Calculations on orthorhombic MnSrO<sub>2</sub>Br (space group No. 63) with r²SCAN+U yield a heat of formation of -2.45 eV atom⁻¹.